DFT results

amorphous InGaZnO₄ quenched at 270 K/ps, O atom (bonded to 3 Ga; 3.72 Å from the defect) at interstitial H (charge -1; as a hydroxyl; nearest metals Ga at 2.3 Å, Ga at 2.6 Å, In at 2.9 Å, Ga at 2.9 Å and Zn at 3.0 Å) by r²SCAN (remark: not checked against measurements; a learned potential made the glass; metals trap two of the electrons, and in HSE06 such forms are almost never as stable as charge +1; includes a lasting rearrangement of the glass; without the cell's charged background, about 0.2 eV higher per unit of positive charge; with the core hole its sign may differ) -> initial-state chemical shift of the O 1s binding energy from its mean in the defect-free film -0.23 eV, O 1s BE shift (initial state only, same atom, defective minus pristine) -0.02 eV
H-passivated Si(100)-(2×1), each dimer atom bonded to one H, reaction Si-H* + GaMe3 → Si-GaMe2* + CH4 (ligand exchange on a hydrogen-ended surface), 1.18 nm² cell by RPBE//r2SCAN+rVV10 (remark: not checked against measurements) -> energy of adsorption before reaction, with negative values for bound states 0.28 eV, reaction energy with both reactants and products at infinite separation -0.63 eV, reaction energy ΔE, separated reactants → adsorbed products (before desorption) -0.40 eV, energy required to desorb the gaseous product -0.23 eV
gaseous WO2(OiPr)2, name: diisopropoxodioxotungsten by B2GP-PLYP-D3(BJ)//ωB97X-D3(BJ) (remark: not checked against measurements) -> AIE 9.82 eV, adiabatic electron affinity 0.63 eV, negative-ion vertical detachment energy 1.82 eV
amorphous Si₃N₄, surface groups: 4.3 NH₂/nm² + 4.3 NH/nm², reaction C5H7O2* + H2O → Hacac + OH* at a full inhibitor layer of acetylacetone (enol) (bound by Hacac + NH2* → C5H7O2* + NH3; 3.4 per nm²), 1.16 nm² cell, gas at 10 Pa by transition-state theory on optB88-vdW//r2SCAN+rVV10 (remark: r2SCAN+rVV10 missed its lab check on layers' densities and losses; its edge-sharing tetrahedra may be unusually reactive; one patch of a glass that a learned potential made; the slab has a lower form) -> Arrhenius activation energy for desorption of the gaseous product at 250 °C 0.70 eV, log10[k_des(product) (s⁻¹)] at 250 °C 11.0
reaction Mo((CH3)3CNH)(NH)* → Mo((CH3)3CN)(NH)* + H* on Mo/N-terminated β-Mo2N(001) by harmonic transition-state theory on optB88-vdW//rev-vdW-DF2 (remark: the same calculation in rev-vdW-DF2 missed its lab check on barriers; the program warned about an electronic state; the barrier may be too low, as DFT didn't follow the whole path) -> log10 k_b (s⁻¹ per site, unit coverages) at 300 °C 2.0
AlMe2Cl adsorbed on θ-TaN(0001), with a full layer of NH in the places of the next N, coverage 1.12 per nm², intact by r2SCAN+rVV10 (remark: an idealized termination) -> substrate deformation energy E_def,sub 0.90 eV, deformation energy of the adsorbate 0.95 eV, interaction energy of the deformed adsorbate and surface -3.08 eV, nonlocal correlation contribution to the adsorption energy (dispersion) -0.46 eV
a-SiO₂ (4.1 OH/nm²), (cyclopentadienyl)tris(dimethylamido)hafnium adsorbed on a full inhibitor layer of butanoic acid (bound by nPrCOOH + OH* → C4H7O2* + H2O; 3.4 per nm²), less one molecule per cell,, 1.45 nm² cell by transition-state theory on ωB97M-V//r2SCAN+rVV10 (remark: not checked against measurements; one patch of a glass that a learned potential made; the slab has a lower form; with estimated vibrations) -> Arrhenius activation energy for molecular desorption (250 °C) 1.20 eV, log10 of the molecular desorption rate constant in s⁻¹ at 150 °C 4.8, log10 of the molecular desorption rate constant in s⁻¹ at 250 °C 7.6, log10 of the molecular desorption rate constant in s⁻¹ at 350 °C 9.4
gaseous Rh(hfac)(cod), name: (1,5-cyclooctadiene)(hexafluoroacetylacetonato)rhodium by r2SCAN-D4//ωB97X-D3(BJ) (remark: not checked against measurements) -> ionization energy without geometry relaxation 7.63 eV, AIE 7.49 eV, electron affinity (vertical) 1.08 eV, adiabatic electron affinity 1.61 eV, negative-ion vertical detachment energy 1.82 eV
Fe-substituted polar orthorhombic ZrO₂ with Fe on 12.5% of cation sites and 3.12% of the O sites vacant to compensate it, stress-free, one quasi-random Zr28Fe4O62 cell, uniform polarization reversal with oxygen crossing the cation planes, through Pbcm by r2SCAN+rVV10 (remark: includes an atom's hop to another site; an electronic state is unsure) -> average volume per cation in the transition-state structure 32.98 Å^3, calculated bandgap (at the transition state) 1.65 eV
B_Ni defect 3.8 Å beneath the Si-terminated (111) surface of NiSi₂ by BEEF-vdW on rescaled rev-vdW-DF2 geometries (remark: the same calculation in rev-vdW-DF2 missed its lab check on pure metals) -> substitution energy of B for Ni (B referenced to gas-phase BH₃ minus 3/2 H₂, Ni to ferromagnetic bulk Ni) 2.19 eV
gas-phase dissociative electron attachment e⁻ + Hdmap → (CH3)2NCH2C(CH3)OH⁻ + H, parent molecule: 1-dimethylamino-2-propanol by r2SCAN-D4//ωB97X-D3(BJ) (remark: not checked against measurements) -> thermodynamic threshold energy at 0 K 3.83 eV
amorphous-phase Ga₂O₃, O atom (bonded to 2 Ga; 3.16 Å from the defect) at an O vacancy (charge 0; the missing O was bonded to 4 Ga; nearest metals Ga at 1.4 Å, Ga at 2.0 Å, Ga at 2.1 Å, Ga at 2.2 Å and Ga at 3.4 Å) by r²SCAN (remark: not checked against measurements; a learned potential made the glass; with the core hole its sign may differ) -> initial-state chemical shift of the O 1s binding energy from its mean in the defect-free film -1.07 eV, O 1s BE shift (initial state only, same atom, defective minus pristine) 0.01 eV
gaseous CrOF3⁻, triplet, anion of: trifluorooxochromium by ωB97X-D3(BJ) -> R_Cr–O 1.570 angstrom, central atom–ligand distance d(Cr–F) 1.810 angstrom, fluorine–chromium–fluorine angle 104 degrees, angle F-Cr-O 115 degrees
InP (F-43m), four-layer ABAB-stacked (hexagonal) inclusion on (111), both faces together, repeated every 55 Å by r²SCAN (remark: not checked against measurements; a shift away from the gap comes only from the repetition) -> calculated decrease in band gap -0.002 eV, valence band edge shift with respect to the perfect crystal 0.019 eV, conduction-band-edge shift with respect to the defect-free crystal, ΔE_CBM 0.021 eV
reaction Ru(cyclo[C(C(CH3)2)CHCHC(CH3)CHCH])(chd)* → Ru(chd)* + cyclo[C(C(CH3)2)CHCHC(CH3)CHCH]* on Ru(10-11), chd: 1,3-cyclohexadiene by r2SCAN+rVV10//rev-vdW-DF2 (remark: this method puts whole depositions too far uphill) -> reaction energy for separately adsorbed reactants and products -0.87 eV
gas-phase reaction Te(SiMe3)2 + NH3 → Te(SiMe3)(NH2) + SiHMe3 by PBE0-D3(BJ) (remark: not checked against measurements; the barrier from the reactants' complex may be much higher) -> one-step activation enthalpy at 298 K relative to the separated reactants 295.1 kJ/mol, S(TS) − ΣS(separated reactants) at 298 K and 1 bar, one step -126 J/(mol K)
gas-phase dissociation Te(tBu)2⁻ (in loosely held pieces) → Te(tBu)⁻ + tBu by ωB97M-V//ωB97X-D3(BJ) (remark: not checked against measurements) -> D(0 K) 0.23 eV
gas-phase reaction SiCl3OCH3 → SiCl3O + CH3 by a collision-limit estimate on PBE0-D3(BJ) with Lindemann falloff (remark: not checked against measurements) -> log10 of the upper limit to the rate constant in s⁻¹ at 300 °C in 100 Pa of N₂ -17.8
silicon–chlorine neutral-atom pair in isolation, lowest electronic state found, classical scattering by the repulsive part of the potential, by centre-of-mass energy by scalar-relativistic PBE0 (remark: not checked against measurements) -> momentum-transfer cross section at 100 eV 3.16 Å², momentum-transfer cross section at 300 eV 1.67 Å², momentum-transfer cross section at 1000 eV 0.744 Å², momentum-transfer cross section at 3000 eV 0.310 Å²
amorphous 2:1:1 indium-gallium-zinc oxide, Zn atom (neighbours O at 1.91, 1.92, 1.94 and 2.04 Å; nearest metal Zn at 2.86 Å; 2.08 Å from the defect) at an O vacancy (charge +2; the missing O was bonded to 3 In and 1 Zn; nearest metals Zn at 2.1 Å, In at 2.2 Å, In at 2.8 Å, In at 2.9 Å and Ga at 3.1 Å) by HSE06 on r2SCAN geometries (remark: such values missed their lab check; a learned potential made the glass; includes a lasting rearrangement of the glass) -> ⁶⁷Zn quadrupolar coupling constant C_Q 27.3 MHz, quadrupolar asymmetry parameter η_Q 0.84
a-In-Ga-O (cation ratio In:Ga = 1:2), O atom (bonded to 2 In and 1 Ga at 1.93 to 2.15 Å), defect-free, quenched sample 1 by HSE06 on r2SCAN geometries (remark: such values missed their lab check; a learned potential made the glass) -> nuclear quadrupole coupling constant C_Q of ¹⁷O -3.16 MHz
V_O at the 180° (010) DW in polar o-phase ZrO₂ (Pca2_1), with the tetragonal pattern reversed and the polar layers in register, which is locally Pbca, charge +2, defect at (0.25, 0.75, 0.25) of the non-polar parent's cell, 3-fold O site, one defect per 54 Å² of wall, wall moving with oxygen crossing the cation plane by PBEsol on r2SCAN+rVV10 geometries (remark: not checked against measurements) -> E_b of the pristine domain wall (same wall area) 0.650 eV
Ir(111) slab with a p(2×2) array of O adatoms in threefold fcc positions (¼ monolayer), C atom (bonded to 3 H and Si; one of 3 alike) of intact adsorbed SiHMe3, coverage 0.98 per nm² by PBEsol ΔSCF on r2SCAN+rVV10 geometries (remark: not checked against measurements; at best metastable, as a reacted form is lower) -> core-level C 1s binding-energy shift (relative to C bonded to 3 H and Si in gaseous SiHMe3, after adding the adsorbate-free surface's work function) -0.43 eV
amorphous 1:3:2 indium-gallium-zinc oxide, Zn atom (neighbours O at 1.90, 1.94, 2.02, 2.30 and 2.39 Å; nearest metal In at 2.80 Å; 2.41 Å from the defect) at an O vacancy (charge +2; the missing O was bonded to 1 In, 1 Ga and 1 Zn; nearest metals In at 2.4 Å, Zn at 2.4 Å, Ga at 3.2 Å, Ga at 3.3 Å and In at 3.4 Å) by LAK ΔSCF on r2SCAN geometries (remark: not checked against measurements; a learned potential made the glass; includes a lasting rearrangement of the glass; without the cell's charged background, about 0.2 eV higher per unit of positive charge) -> E_B(Zn 2p) − ⟨E_B(Zn 2p, defect-free film)⟩ 0.39 eV
CO/ScSi(010) (Sc/Si-terminated, axis convention c < a < b) by optB88-vdW//rev-vdW-DF2 (remark: the same calculation in rev-vdW-DF2 missed its lab check; the program warned about an electronic state) -> adsorption energy ΔE_ads (exothermic negative) -1.69 eV, E_form (ref. CH₄(g), H₂O(g), H₂(g)) 0.94 eV
Σ19 [-111] symmetric tilt GB with boundary plane (532) in BCC W by r²SCAN -> radius of the largest empty sphere, measured to the nearest atom center 2.08 angstrom
gaseous MnOBr, name: bromooxomanganese by binary-encounter-Bethe (BEB) theory on Hartree-Fock orbitals with an ωB97M-V threshold (remark: not checked against measurements; its ionization threshold is unsure; Hartree-Fock's electronic state may differ from DFT's; spin-contaminated) -> Maxwellian electron-impact ionization rate coefficient at T_e = 2 eV 2.2e-16 m³/s, Maxwellian electron-impact ionization rate coefficient at T_e = 3 eV 1.9e-15 m³/s, Maxwellian electron-impact ionization rate coefficient at T_e = 5 eV 1.2e-14 m³/s, Maxwellian electron-impact ionization rate coefficient at T_e = 10 eV 6.1e-14 m³/s
Sr-substituted rutile TiO₂ with interstitial hydrogen (16-f.u. supercell, 1 Sr_Ti, 2 H_i), lowest arrangement found, stress-free, space group P1, the ideal rutile cell's axes a ≤ b by LDA (remark: the same calculation in PBEsol on the r2SCAN+rVV10 structure missed its lab check; the rutile cell can't hold a distortion that may lower it) -> optical relative permittivity parallel to a 6.76, clamped-ion permittivity along the b axis 6.80, ε^∞_cc 7.74
gas-phase dissociative electron attachment e⁻ + PCl2(NHtBu) → PCl(NHtBu)⁻ + Cl by PBE0-D3(BJ)//ωB97X-D3(BJ) (remark: not checked against measurements) -> thermodynamic threshold energy at 0 K 2.31 eV
Langmuir–Hinshelwood step RuF₄(ad) + Al(CH₃CH(CH₂)CH₃)3F(ad) → Ru(CH₃CH(CH₂)CH₃)F₄(ad) + Al(CH₃CH(CH₂)CH₃)2F(ad) on Al-terminated RuAl(100) by RPBE//rev-vdW-DF2 (remark: this method puts whole depositions too far uphill) -> reaction energy for separately adsorbed reactants and products -0.09 eV
ligand redistribution CuCl(g) + Si₂H₆(g) → CuH(g) + SiH₃SiH₂Cl(g) by ωB97M-V//ωB97X-D3(BJ) (remark: not checked against measurements) -> enthalpy of reaction at 298 K 34.5 kJ/mol, Gibbs free energy of reaction at 100 °C and 1 bar 32.3 kJ/mol, Gibbs free energy of reaction at 200 °C and 1 bar 31.8 kJ/mol, Gibbs free energy of reaction at 300 °C and 1 bar 31.3 kJ/mol, Gibbs free energy of reaction at 400 °C and 1 bar 30.8 kJ/mol
gas-phase DEA pathway from In(NCO)₃ to the fragment anion NCO⁻ and its neutral counterpart In(NCO)₂ by r2SCAN-D4//ωB97X-D3(BJ) (remark: not checked against measurements) -> thermodynamic threshold energy at 0 K -0.05 eV